Simulation summary

formula; system; theory; remark; energy of the transition state relative to the neutral dangling bond alone and HCl in the gas [eV]; energy of the final state relative to the neutral dangling bond alone and HCl in the gas [eV]
a Si dangling bond (backed by three Si) near the interface of SiO2 on Si(001) (model 3); 0.8 Å into the Si from interface 2, total charge 0, reaction: Si• + HCl → Si-Cl + H; r2SCAN+rVV10; "one path at one site in one model; the released atom ends up bonded, not free; may include a change elsewhere in the stack; not checked against measurements"; 1.05; -0.03